Calculated properties

bare amorphous HfO2, MoO2Cl2 adsorbed on a full inhibitor layer of aniline (bound by aniline → C6H6N* + H*; 1.7 per nm²), 1.19 nm² cell, gas at 10 Pa
functional: transition-state theory on r²SCAN+rVV10
remark: not checked against measurements; one patch of a glass that a learned potential made; with estimated vibrations
log10 θ$_{eq}$ of the intact molecule at 400 °C, neglecting reactions: -1.7

W (110), bare, reaction CH3S* + H2O → MeSH + OH* at a full inhibitor layer of methanethiol (bound by MeSH → CH3S* + ½ H2; 8.1 per nm²), slab cell with a surface area of 1.48 nm²
functional: RPBE//r²SCAN+rVV10
remark: r2SCAN+rVV10 missed its lab check on layers' densities and losses
overall energy change from isolated reactants to isolated products (with annealing of the surface): -0.18 eV

Ru (0001), bare, reaction Ru(tmm)(CO)3 → C7H5O3Ru* + H* (by C-H scission; Ru(tmm)(CO)3 = tricarbonyl(trimethylenemethane)ruthenium) at a full inhibitor layer of imidazole (bound by imidazole → C3H3N2* + ½ H2; 4.4 per nm²), less one molecule per cell,, slab cell with a surface area of 1.57 nm²
functional: r²SCAN+rVV10
C–H distance of the forming or breaking bond in the activated complex: 1.52 Å
H–Ru distance of the forming or breaking bond in the activated complex: 1.65 Å
C–Ru distance of the forming or breaking bond in the activated complex: 2.20 Å

α-cristobalite SiO$_{2}$(101) surface with a single-silanol density of 4.9 nm⁻², reaction O-H* + Ru(PhEt)(Et-chd) → O-Ru(Et-chd)(PhEt·H)* (Ru(PhEt)(Et-chd) = (1-ethyl-1,4-cyclohexadiene)(ethylbenzene)ruthenium), at a gas pressure of 10 Pa, in a 1.63 nm² simulation cell
functional: transition-state theory on optB88-vdW//r²SCAN+rVV10
remark: r2SCAN+rVV10 missed its lab check on sticking probabilities; a lower path may exist; the product can fall back, so it assumes a further step that takes 1 s; with estimated vibrations
common logarithm of the net per-site reaction rate in s⁻¹ at 150 °C, competition from other reactions ignored: -10.9
common logarithm of the net per-site reaction rate in s⁻¹ at 250 °C, competition from other reactions ignored: -11.8
common logarithm of the net per-site reaction rate in s⁻¹ at 350 °C, competition from other reactions ignored: -12.4
common logarithm of the net per-site reaction rate in s⁻¹ at 450 °C, competition from other reactions ignored: -12.8

H/O/TiN(111) with a full O layer on the next-layer N sites and an H:O ratio of 1:3, H sitting on O, tricarbonyl(2,3-dimethylbutadiene)ruthenium adsorbed, slab cell with a surface area of 0.93 nm²
functional: RPBE//r²SCAN+rVV10
remark: not checked against measurements
energy of molecular adsorption, with negative values meaning bound: 0.26 eV

Cu (111), bare, reaction [C12H28NSi]* + HfCp(NMe2)3 → NMe2* + [C12H28NSi]Hf(C5H5)(NMe2)2* (HfCp(NMe2)3 = (cyclopentadienyl)tris(dimethylamido)hafnium) at a full inhibitor layer of (dimethylamino)dimethyl(octyl)silane (bound by SiMe2(nOct)(NMe2) → SiC12H28N* + ½ H2; 1.3 per nm²), slab cell with a surface area of 1.48 nm²
functional: r²SCAN+rVV10
min of the two reacting Hf-N distances at the TS: 2.39 Å
longer of the two Hf-N distances involved in the reaction at the transition state: 2.93 Å
N–Cu distance of the forming or breaking bond in the activated complex: 2.29 Å